Computed values

Crystal & Space group & System & Method & Remark & Result \\
\hline
isolated P adatom on clean m-HfO₂(1̄11) & - & - & transition-state theory on r2SCAN+rVV10 & this method missed its lab check on barriers & surface-diffusion hop rate per path, second-lowest-barrier direction, 25 °C 5.6e-13 s⁻¹; surface-diffusion hop rate per path, second-lowest-barrier direction, 100 °C 5.5e-08 s⁻¹; surface-diffusion hop rate per path, second-lowest-barrier direction, 250 °C 0.027 s⁻¹; surface-diffusion hop rate per path, second-lowest-barrier direction, 400 °C 39 s⁻¹ \\
amorphous In-Ga-Zn oxide (In:Ga:Zn = 2:3:1) & - & O atom (bonded to 1 In and 2 Ga at 1.84 to 2.11 Å) (the lower in coupling of 2 such), defect-free, quenched sample 6 & r2SCAN meta-GGA & such values missed their lab check; a learned potential made the glass & ¹⁷O quadrupolar coupling constant C_Q 4.22 MHz; electric field gradient asymmetry parameter 0.54 \\
rutile SnO2 & P42/mnm & Ga on Sn's site next to Sb on Sn's site, in its lowest form at each charge & HSE06 hybrid DFT & the pair may not be bound; the supercell may bias an open shell's anisotropy; not checked against measurements & ∂E^f/∂ε_biax, (001) plane, tensile ε > 0, q = +2, E_F = VBM 51 meV/%; ∂E_form/∂ε for [100] uniaxial loading with free lateral relaxation, tensile strain positive, charge +2, Fermi energy at the VBM 11 meV/% \\
a-InGaZnO (In:Ga:Zn = 1:1:2) & - & O atom (bonded to 4 Zn; 3.08 Å from the defect) at interstitial H (charge +1; as a hydroxyl; nearest metals Zn at 2.4 Å, In at 2.6 Å, In at 2.7 Å, Zn at 2.9 Å and Zn at 3.0 Å) & r2SCAN meta-GGA & not checked against measurements; a learned potential made the glass; without the cell's charged background, about 0.2 eV higher per unit of positive charge; with the core hole its sign may differ & initial-state O 1s core-level binding energy shift relative to the O average in the defect-free film 0.37 eV; O 1s BE shift (initial state only, same atom, defective minus pristine) 0.08 eV \\
c-CH₂CH₂CH₂CH₂CH₂CH₂CH₂CH/Pt(111) & - & - & rev-vdW-DF2 & - & q_Bader(ads) 0.14 e; adsorption-induced work function change at a coverage of one adsorbate per 1.29 nm² -0.85 eV; upper end of the adsorbate's harmonic vibrational spectrum 2969 cm-1 \\
m-zirconia & - & Cl_O-Al_Zr associate, charge -1, spin 1/2, on the O site with 3 Zr at a mean 2.09 Å, about C1 symmetry, nucleus: Zr with 7 O at 2.05 to 2.31 Å, 5.65 Å from the atom with the most spin & DD-PBE0 on HSE06 geometries & hardly checked against measurements for such a metal; much of the isotropic part may be the PAW potential's error; the isotropic part is numerically unsure by about 3 MHz; the orbital term is left out, and may be large; the isotropic part lacks core polarization & a_iso(⁹¹Zr) -6.53 MHz \\
surface reaction cyclo[CH(SiI)CHCHCHCH](ads) → cyclo[CH(Si)CHCHCHCH](ads) + I(ads) on Ti₅Si₃(0001) with mixed Si/Ti termination & - & - & optB88-vdW//rev-vdW-DF2 & the same calculation in rev-vdW-DF2 missed its lab check; the program warned about an electronic state; no saddle, as the path falls straight to the products; the top lies below the separated reactants or products & energy of the highest point on the proposed path relative to the adsorbed reactant -0.17 eV \\
O diffusion into the Ru(101̄1) surface & - & 1.5 O/nm², most stable site at depth ≤ 2.15 Å → most stable site at 2.15–4.3 Å depth & BEEF-vdW + harmonic transition-state theory on rescaled rev-vdW-DF2 geometries and vibrations & the same calculation in rev-vdW-DF2 missed its lab check & decadic logarithm of the 200 °C rate coefficient in s⁻¹ -9.9; decadic logarithm of the 300 °C rate coefficient in s⁻¹ -5.9; decadic logarithm of the 400 °C rate coefficient in s⁻¹ -3.1 \\
otherwise H-covered Si(110) & - & reaction C2H2(g) → C2H2* (addition to dangling bonds; one C atom bonds to each site) at two top atoms that face each other across a trough (bare Si and bare Si), 1.25 nm² cell & rev-vdW-DF2//r2SCAN+rVV10 & not checked against measurements; its electronic state is in doubt & ΔE_ads before reaction (negative if bound) -0.15 eV \\
rutile TiO2 & P42/mnm & Pd on Ti's site, net spin 1 μB at charge +1 and 0 μB at charge 0 & DD-r2SCAN & the same atoms are lower as another defect; depends on the cell's size; such barriers missed their lab check, and real ones can be far lower & classical electron capture barrier at charge +1 from the configuration coordinate diagram 1.55 eV \\
tetragonal strontium titanate & I4/mcm & Zn_Ti center, spin magnetic moments of 1 and 0 μB in charge states -1 and -2, respectively & HSE06 hybrid DFT & one charge is never the lowest (negative U); depends on the cell's size; may include a distortion of the host itself; from an extrapolated curve; such barriers missed their lab check, and real ones can be far lower & Marcus electron-capture barrier, q = -1 0.57 eV; classical hole capture barrier at charge -2 from the configuration coordinate diagram 0.16 eV; E_b (Marcus), hole capture, q = -2 0.19 eV \\
OH-terminated amorphous InGaZnO₄ (6.9 OH nm⁻²) & - & N atom (bonded to 2 C and Hf; N-C 1.45 Å, N-Hf 2.01 Å; one of 2 alike) of intact adsorbed Hf(NEtMe)4, θ = 0.43 nm⁻² & r2SCAN on r2SCAN+rVV10 geometries & one small patch, and a learned potential made the glass; the surface is metastable, as it has a lower form; at best metastable, as a reacted form is lower & ground-state partial charge on N from Bader analysis -1.28 e; final-state partial charge on N from Bader analysis, including the charge of the core hole -1.19 e; increase in the adsorbate's Bader electron population with the core hole (an overestimate of the charge transfer) 0.11; initial-state ΔBE(N 1s) range across like atoms (max − min) 0.05 eV \\
the aqueous cleavage of the Ge-Ge bond of GeH2(GeH3)-GeH3 (a cluster model of germanium) by HF & - & 6 further explicit waters, etchant at 1 mol/L, direct path with no adduct & LC-ωPBE-D3(BJ)/SMD//B3LYP-D4 & this method missed its lab check & G_rel of the reactant complex (RC) at 25 °C, with the infinitely separated reactants set to zero 20.6 kJ mol⁻¹; TS Gibbs energy relative to the separated reactants at 25 °C (Ge-F formation, Ge-Ge rupture, H transfer) 168.4 kJ mol⁻¹; G_rel of the product complex (25 °C, reference: infinitely separated reactants) 46.8 kJ mol⁻¹ \\
otherwise clean Si0.75Ge0.25(001)-2×1 & - & band of the Si-H stretch of SiH bonded to three Si (one mode per cell) at the reacting site before the step H* + H* → H2(g) (at the two atoms of one dimer (Si-H and Si-H)), supercell cross-section 2.4 nm² & r2SCAN+rVV10 & - & vibrational frequency in the harmonic approximation 2169 cm-1; 0→1 transition wavenumber (Morse oscillator estimate) 2090 cm-1; ω_harm (D in place of H) 1561 cm-1 \\
indium phosphide & F4̄3m & nickel on the indium sublattice at the In-core 30° Shockley partial dislocation, Burgers vector 1/6⟨112⟩, line along ⟨110⟩, glide plane (111), core structure: glide set, with its core atoms paired along the line, one defect per 16.7 Å of line & r2SCAN meta-GGA & this method missed its lab check in Si & defect–dislocation binding energy at E_F = E_V + 0.56 eV, positive for attraction 0.90 eV; defect–dislocation binding energy at E_F = E_V + 1.01 eV, positive for attraction 0.42 eV \\
otherwise bare Si(001)-2×1 surface with a full top layer of As atoms & - & neutral Pb atom on Si's site, periodic surface cell, 2.36 nm² & RPBE//r2SCAN+rVV10 & r2SCAN+rVV10 missed its lab check; includes a rearrangement of the surface & segregation energy to the 3rd atomic layer from the 9th, under a dimer row (negative = energetically favored) 0.29 eV \\
In-Ga-O in the amorphous phase (In:Ga at. ratio 1:2) & - & O atom (bonded to 1 In and 2 Ga; 3.52 Å from the defect) at an O vacancy with one H 2.3 Å away (charge -1; as H on metal; the missing O was bonded to 1 In and 3 Ga; the metals nearest to the vacant site are Ga at 1.6 Å, Ga at 1.7 Å, Ga at 2.3 Å, In at 2.7 Å and Ga at 3.3 Å) & r2SCAN meta-GGA & such values missed their lab check; a learned potential made the glass; metals trap two of the electrons, and in HSE06 such forms are almost never as stable as charge +1 & ¹⁷O quadrupolar coupling constant C_Q -4.52 MHz; electric field gradient asymmetry parameter 0.71 \\
SiH₃SiH₂SiH₂–H bond-breaking step Si₃H₈* → SiH₃SiH₂SiH₂* + H* on Si-terminated CoSi₂(111) with 6.3 CH₂CHCH₂ nm⁻² preadsorbed & - & cell cross-section 1.12 nm^2 & harmonic transition-state theory on r2SCAN+rVV10//rev-vdW-DF2 & the same calculation in rev-vdW-DF2 missed its lab check on clean surfaces' barriers; the barrier may be too high, as the path starts above the reactants' lowest state; the surface itself rearranges; the layer rearranges into a higher form than its reference, and a lower one may exist; the search may have missed a lower arrangement of the layer; a lower path may have been missed; only an estimate, as no saddle converged & base-10 logarithm of the reaction probability per incident gas molecule at 300 °C, if not blocked by the layer -15.0 \\
HfO₂:La (Pca2₁, 6.25% cation-site substitution, 1.56% of O sites vacant for charge balance) & - & biaxially strained (0%) (001) film, single Hf₃₀La₂O₆₃ SQS, coherent polarization reversal by exchange of the polar and nonpolar spacer layers & DFT (PBEsol) & not checked against measurements & energy barrier to polarisation reversal, ΔE_b 40.9 meV per formula unit; energy difference between the reversed and initial states at fixed dopant positions 28.7 meV per formula unit; half the switched polarization along c 47.3 μC/cm² \\
α-alumina & - & Siᵢ center, direction-averaged, q = +2, n_def = 1e20 cm⁻³, carrier-phonon scattering not included & HSE06 (partly with r2SCAN force constants) + T-matrix and Boltzmann transport & the same calculation in r2SCAN missed its lab check on dopants that give free carriers; the defect's scattering is probably a little low & lattice thermal conductivity at 300 K with a boundary scattering length of 20 nm 9.13 W/m·K; lattice thermal conductivity at 300 K with a boundary scattering length of 100 nm 13.6 W/m·K; lattice thermal conductivity at 300 K with a boundary scattering length of 1000 nm 19.8 W/m·K \\
Ga-Zn-O in the amorphous phase (Ga:Zn at. ratio 5:1) & - & O atom (bonded to 2 Ga and 1 Zn; 3.13 Å from the defect) at an O vacancy (charge +2; the missing O was bonded to 3 Ga and 1 Zn; nearest metals Zn at 2.3 Å, Ga at 2.4 Å, Ga at 2.5 Å, Ga at 2.6 Å and Ga at 3.2 Å) & HSE06 on r2SCAN geometries & such values missed their lab check; a learned potential made the glass; includes a lasting rearrangement of the glass & ¹⁷O quadrupolar coupling constant C_Q 5.96 MHz \\
diamond-cubic germanium & Fd3̄m & C_Ge-Bi_Ge associate, at the measured lattice, charge 0, spin 1/2, about C3v symmetry, nucleus: Ge with 4 Ge at 2.43 to 2.45 Å, 6.61 Å from the atom with the most spin, mean of 3 alike & r2SCAN on HSE06 geometries & - & Voronoi atomic spin population ρ 0.015 electrons \\
(101) surface of α-cristobalite SiO₂ with 4.9 Q³ silanols/nm² & - & band of the O-H stretch of weakly hydrogen-bonded OH bonded to Hf and Si (one mode per cell) at the reacting site after the step Al-O-H* + HfCl4 → Al-O-HfCl3* + HCl (earlier: AlMe3 monomer binds at O-H and loses Me as CH4, then H2O replaces the grafted group's Me with OH, releasing CH4 (twice)), supercell cross-section 1.6 nm² & rev-vdW-DF2 & not checked against measurements; the product may have lower forms & integrated IR absorption intensity per cell, polarised along the surface normal 1.0 km/mol \\
quartz-type germanium dioxide & - & Hf_Ge center, spin magnetic moments of 1 and 0 μB in charge states +1 and 0, respectively & DD-r2SCAN & such values missed their lab check & E_em for electron capture at q = +1 (vertical, if radiative) 4.79 eV; vertical photoionisation energy for electron release from charge state 0 7.70 eV; vertical emission energy for recombination of a valence band hole with the defect in charge state 0 0.12 eV; vertical valence-band-to-defect transition energy, initial charge +1 3.04 eV \\